DFT results

L11 PtCu [R$\bar{3}$m] (-1% isotropic strain within the (0001) plane) was studied in PET-OMAD-S (machine-learned potential), where its cell volume per atom equals 13.2 Å³ per atom.
MgZnO$_2$ [P3m1] was studied in PBE+D3, where its hole effective mass m$_h$* harmonically averaged over directions equals 1.061 m_0.
HfPtSe4 [P2/m] was studied in PET-OMAD-S+D3(BJ) (machine-learned potential), where its G$_H$ equals 25.43 GPa and its Hill-averaged Young's modulus equals 65.11 GPa.
Within LDA (VWN), hexagonal close-packed Al (hexagonal close-packed starting structure) is found to have an electronic density of states near the Fermi level (within about 0.2 eV) of 0.433 states/eV per atom.
Within MS2, Ga$_6$AlP$_2$As$_5$ [Cm] (-0.5% uniaxial deformation along [100]) is found to have a calculated direct band gap of 1.246 eV.
Li2ZrN2 [P-3m1] (-1.5% uniaxial strain along [11-20]) was studied in DFT-PBEsol, where its lowest zone-centre optic mode frequency (negative when imaginary) equals 209.5 cm⁻¹ and its mean high-frequency relative permittivity equals 7.752.
Li8SnO6 [R-3] was studied in DFT (r2SCAN), where its calculated direct band gap equals 4.820 eV.
Ru2Cu3Al5 [P4/mmm] was studied in DFT-PBE (remark: doubtful: the k-mesh, or the interpolation on it, may be too coarse), where its electronic density of states near the Fermi level (within about 0.2 eV) equals 0.246 states/eV per atom.
Within DFT (r2SCAN), Cs3LuBr6 [Fm-3m] (at 1 GPa) is found to have a cell volume per atom of 42.9 Å³ per atom.
Pb$_2$ZrHfO$_6$ [R3m] was studied in SevenNet-0 (machine-learned potential), where its G$_H$ equals 51.17 GPa, its Hill-averaged Young's modulus equals 134.6 GPa, its elastic stiffness c11 equals 219.2 GPa, its elastic stiffness c12 equals 93.45 GPa, its elastic stiffness c13 equals 74.71 GPa and its elastic stiffness c33 equals 176.0 GPa.
TiSiC$_2$ [R3m] was studied in PET-OMat-S (machine-learned potential), where its formation energy from the elements equals -0.07 eV/atom.
δ-WN (-3% isotropic strain within the (0001) plane) was studied in DFT (r2SCAN), where its calculated VBM–CBM gap equals 0.00 eV.
Within hybrid DFT (HSE06), HfSSe [P3m1] is found to have a calculated direct band gap of 1.782 eV.
Al2TeSe [R3m] was studied in PBEsol0, where its calculated direct band gap equals 2.505 eV.
Ca$_4$PSbO [I4mm] was studied in DFT-PBEsol, where its unit-cell parameter a equals 4.526 Å, its lattice parameter c equals 15.87 Å, its mass density equals 3.361 g cm⁻³, its mean nearest-neighbour distance equals 2.566 Å, its minimum first-shell distance around P equals 2.866 Å and its longest P–X distance (X = first-shell neighbor) equals 3.239 Å.
Within DFT-PBEsol, BaCdSbF [P4/nmm] is found to have a formation energy from the elements of -1.81 eV/atom.
Mo2ReS8V [Pmm2] (biaxially strained by +2% in the (010) plane) was studied in PBE+D3(BJ), where its electronic density of states near the Fermi level (within about 0.4 eV) equals 0.404 states/eV per atom, its strain energy per atom equals 8.853 meV atom⁻¹ and its mean biaxial stress (tension positive) equals 4.374 GPa.
Within LDA (VWN), FeNi [R$\bar{3}$m] is found to have an electronic density of states near the Fermi level (within about 0.2 eV) of 0.961 states/eV per atom, a mean Fermi velocity ⟨v$_F$⟩ of 3.331 10⁵ m/s, a near-E$_F$ spin polarization of -52.95 % and a largest on-site spin moment of 2.483 Bohr magnetons. Experimentally, Fe0.5Ni0.5 (alloy, Fm-3m) has an ordered moment of 2.6 μB (for Fe, neutron diffraction and magnetometry).
Within GFN1-xTB (tight binding), LiTi$_3$S$_6$ [P$\bar{3}$m1] (remark: doubtful: it relaxed to a cell whose proportions differ from the given one's by over 8%; without LO-TO splitting) is found to have a highest optical phonon frequency at Γ of 421 cm⁻¹.
tetragonal perovskite SrZrO$_3$ was studied in rigid-ion Morse (force field), where its energy relative to the Cmcm phase equals 3.05 meV atom⁻¹.
Within DFT-PBE, Sc3AlN4 [I4/mmm] is found to have a calculated VBM–CBM gap of 0.38 eV.
Li2TaNbO6 [C2] (-2% uniaxial strain along [010]) was studied in DFT-PBEsol, where its electron effective mass equals 1.47 m_0.
HfZrO4 [P-4m2] was studied in CHGNet 0.3.0 (machine-learned potential) (remark: without LO-TO splitting), where its highest optical phonon frequency at Γ equals 588 cm⁻¹.
Within PBE+D3(BJ), SnSSe [P6$_3$mc] (remark: without LO-TO splitting) is found to have a highest optical phonon frequency at Γ of 281 cm⁻¹.
Ba$_2$Co$_4$Ge$_5$ [Cmcm] was studied in DFT-PBE, where its unit-cell parameter a equals 10.92 Å, its b-axis length equals 6.591 Å and its lattice parameter c equals 11.24 Å.
Ta$_5$Al$_2$C$_3$ [R$\bar{3}$m] (-2% isotropic strain within the (0001) plane) was studied in DFT-PBE, where its strain perpendicular to the (0001) plane equals 1.351 %.
Within hybrid DFT (HSE06), ScInAl2N4 [P3m1] (-1% biaxial strain in the (10-10) plane) is found to have a calculated VBM–CBM gap of 2.72 eV.
Co$_3$Al$_2$GeO$_8$ [Imm2] (-0.75% uniaxial deformation along [100]) was studied in hybrid DFT (HSE06), where its largest on-site spin moment equals 2.504 Bohr magnetons.
Pb$_2$ZnCl$_6$ [I4/mmm] was studied in DFT-PBE (remark: without LO-TO splitting), where its highest optical phonon frequency at Γ equals 267 cm⁻¹.
Cd [R-3m] was studied in PBE+D3, where its electronic density of states near the Fermi level (within about 0.2 eV) equals 0.295 states/eV per atom, its elastic stiffness c11 equals 65.77 GPa, its elastic stiffness c12 equals 36.52 GPa, its elastic stiffness c13 equals 27.15 GPa, its elastic stiffness c33 equals 28.46 GPa and its elastic stiffness c44 equals -2.14 GPa.
Within DFT-PBEsol, Hf$_3$ZrO$_8$ [Amm2] (-2% uniaxial deformation along [001]) is found to have a strain energy per atom of 4.845 meV atom⁻¹ and a uniaxial stress (tension positive) of -6.962 GPa.
Within PBE+U, Li$_3$Cr$_3$VO$_8$ [C2/m] is found to have a unit-cell parameter a of 10.21 Å, a b-axis length of 5.978 Å, a lattice parameter c of 5.961 Å and a conventional unit cell angle β of 125.7 degrees.